| Crystal | Symmetry | System | Method | Remark | Result | experimental value |
|---|---|---|---|---|---|---|
| TaCu | Cmcm | lattice parameters set to TaIr values | HSE06 | - | density of states within about 0.2 eV of the Fermi energy 0.781 states/eV per atom; average band velocity magnitude at EF 2.880 10⁵ m/s | - |
| ZrNbAlC | P-3m1 | - | r2SCAN | - | density of states within about 0.2 eV of the Fermi energy 0.328 states/eV per atom; energy relative to the P63mc phase 25.41 meV/atom | - |
| Rb4SnP2 | R-3m | - | PBEsol+D3(BJ) | - | density of states within about 0.2 eV of the Fermi energy 1.185 states/eV per atom | - |
| CoNi4Al5 | P4/mmm | - | rSCAN | - | density of states within about 0.2 eV of the Fermi energy 0.429 states/eV per atom | - |
| Ti2Ru2C3 | C2/m | - | optB86b-vdW | - | density of states within about 0.2 eV of the Fermi energy 0.633 states/eV per atom | - |
| Sc2TiSnN | P4/mmm | - | PBEsol | - | density of states within about 0.2 eV of the Fermi energy 0.832 states/eV per atom; Voigt–Reuss–Hill shear modulus 75.00 GPa; E_Hill 188.8 GPa; C11 219.7 GPa; C12 61.23 GPa; C13 86.66 GPa | - |
| CaAuSb | P6_3mc | [1-100] axis strained uniaxially by +1.2% | PBEsol | - | density of states within about 0.2 eV of the Fermi energy 0.063 states/eV per atom; strain energy 0.902 meV/atom; applied uniaxial stress (σ > 0 for tension) 0.996 GPa | - |
| ordered W0.75Mo0.25 | P4/nmm | - | optB88-vdW | doubtful | density of states within about 0.2 eV of the Fermi energy 0.484 states/eV per atom | - |
| V2Ru3 | I4/mmm | - | PBEsol | - | density of states within about 0.2 eV of the Fermi energy 0.871 states/eV per atom; Voigt–Reuss–Hill shear modulus 102.9 GPa; E_Hill 273.6 GPa; C11 398.2 GPa; C12 203.3 GPa; C13 204.9 GPa | - |
| Cu | Fm-3m | +1.8% shear strain between [001] and [110] | HSE06 | - | density of states within about 0.2 eV of the Fermi energy 0.229 states/eV per atom; average band velocity magnitude at EF 14.39 10⁵ m/s; strain energy 0.109 meV/atom; shear stress component 0.501 GPa | - |
| Pd2CuSn | I4/mmm | biaxially strained by -4.5% in the (010) plane, cell otherwise fixed | PBEsol | - | density of states within about 0.2 eV of the Fermi energy 0.356 states/eV per atom; average band velocity magnitude at EF 8.250 10⁵ m/s; strain energy 81.32 meV/atom; mean in-plane stress (negative in compression) -21.64 GPa | - |
| Zr2RuCo3 | R-3m | - | HSE06 | doubtful: the cells may be in different spin or electronic states, so their differences needn't come from the stated change | density of states within about 0.2 eV of the Fermi energy 0.641 states/eV per atom | - |
| LaYCu2 | Fm-3m | - | PBEsol | - | density of states within about 0.2 eV of the Fermi energy 0.828 states/eV per atom; Voigt–Reuss–Hill shear modulus 27.24 GPa; E_Hill 72.09 GPa; C11 105.3 GPa; C12 49.42 GPa; C44 26.79 GPa | - |
| MoB2 | I4_1/amd | - | PBEsol | - | density of states within about 0.2 eV of the Fermi energy 0.424 states/eV per atom; Voigt–Reuss–Hill shear modulus 175.9 GPa; E_Hill 448.1 GPa; C11 543.3 GPa; C12 199.9 GPa; C13 236.1 GPa | MoB2 (phase not stated): Young's modulus 569 GPa |
| Be5Cu | F-43m | lattice parameters set to Be5Pd values | LDA | - | density of states within about 0.2 eV of the Fermi energy 0.156 states/eV per atom | - |
| VRhZn | P4/nmm | under biaxial strain of -3% in the (001) plane | LDA (VWN) | doubtful: the average over energy may be far from the value at the Fermi level itself, and can even change the other way | density of states within about 0.2 eV of the Fermi energy 0.798 states/eV per atom | - |